Computed values

crystal & system & functional & remark & energetically favored charge state across the whole bandgap of monolayer (ML) MoS2 [e] \\
\hline
O vacancy in the near-interface region of amorphous HfO2 on a single MoS2 layer & distance to interface 1 = 3.1 Å, in a-HfO2, Hf coordination number 3 & r2SCAN+rVV10 & one site in one model; shallow levels aren't counted; a lower structure may be missing & 2 \\
V_N near the h-BN/1L-MoS2 interface & 1.8 Å into the h-BN from interface 1, at a site bonded to 3 B & HSE06+D3(BJ) & one site in one model; shallow levels aren't counted & 1 \\